Simulation summary

Hf2MoO10W (space group Cm, no. 8)
functional: GGA-PBEsol
average volume per atom: 13.5 A^3/atom

AlCu (110) (space group P4/mmm, no. 123), 11.8 Å film
functional: GGA-PBEsol
work function: 4.56 eV

LuOF (space group R-3m), (0001) surface, 18.6 Å film
functional: PBEsol+D3(BJ)
E_vac − E_CBM: 1.82 eV

GaInSeTe (space group R3m, no. 160), Pb-for-Ga substitution, 14.3% Pb
functional: r2SCAN+D3(BJ)
cell parameter a: 4.127 Å
lattice parameter c: 24.67 Å
⟨d⟩ from the doped site to its 4 NNs: 2.979 Å
change in cell volume per atom: 1.868 %

ordered In0.5Ga0.5Sb (space group Pmn21, no. 31)
functional: PET-OMat-S (machine-learned potential)
formation enthalpy: -0.12 eV atom⁻¹

CuMgSe2 (space group Pmn21, no. 31)
functional: GGA-PBEsol
average volume per atom: 22.9 A^3/atom

Ta4WC5 (space group I4/m), (100) surface, 7.1 Å film
functional: GGA-PBE
surface energy γ: 2.02 J/m^2

Li5Sn2 (space group R-3m, no. 166)
functional: PBE+SOC
remark: doubtful: it includes the strain energy of another functional's geometry
formation enthalpy: -0.40 eV atom⁻¹
measured: formation enthalpy = -282 kJ/mol (δ)

Al2As2GaP (space group Imm2, no. 44), neutral Ga vacancy, 30-atom cell, from the pure elements
functional: GGA-PBE
formation enthalpy: 4.11 eV

MoSeTe (space group Cm), sheet, 1 layer
functional: HSE06@PBE
remark: doubtful
IP: 4.86 eV

HfTe5, S-for-Te substitution (next to 2 Hf and 1 Te) in a sheet, 5% S
functional: HSE
remark: doubtful: the k-points may have missed a band edge, or a crossing of bands
calculated HOMO-LUMO energy gap ΔEHL: 0.041 eV

ordered GeTe0.25Se0.75, two-dimensional crystal
functional: r²SCAN
remark: doubtful: it relaxed to a cell whose proportions differ from the given one's by over 8%
calculated energy gap: 1.48 eV